Computed values

We ran GGA-PBE on orthorhombic iridium monosilicide and found that its electronic DOS in a window of about ±0.4 eV centered on the Fermi energy is 0.396 states/eV per atom.
We ran GGA-PBE on NbSiC₂ (P3m1, #156) and found that its electronic DOS in a window of about ±0.4 eV centered on the Fermi energy is 0.245 states/eV per atom.
We ran vdW-DF on MoGa2 (P63/mmc) and found that its electronic DOS in a window of about ±0.4 eV centered on the Fermi energy is 0.634 states/eV per atom.
When ordered W₀.₅Mo₁.₅N (Imm2, #44) is calculated with DFT-LDA, the electronic DOS in a window of about ±0.4 eV centered on the Fermi energy is 0.573 states/eV per atom and the energy difference ΔE with respect to the Pmm2 ordered configuration is -5.510 meV/atom.
We ran r2SCAN meta-GGA on Pt₅S₄ (P2₁/c, #14) and found that its electronic DOS in a window of about ±0.4 eV centered on the Fermi energy is 0.292 states/eV per atom.
We ran GFN1-xTB (tight binding) on NbMo3Se8 (Pmm2) (remark: doubtful: it relaxed to a cell whose proportions differ from the given one's by over 8%) and found that its electronic DOS in a window of about ±0.4 eV centered on the Fermi energy is 0.319 states/eV per atom, its VRH shear modulus G is 20.76 GPa, its VRH Young's modulus is 54.20 GPa and its ν_VRH is 0.306.
We ran GGA-PBEsol on TiVO₄ (I4₁md, #109) and found that its electronic DOS in a window of about ±0.4 eV centered on the Fermi energy is 0.338 states/eV per atom, its spin polarization near the Fermi level is 79.45 % and its maximum spin magnetic moment on a single atom is 0.943 Bohr magnetons.
When simple cubic antimony is calculated with PBE+D3(BJ), the electronic DOS in a window of about ±0.4 eV centered on the Fermi energy is 0.516 states/eV per atom.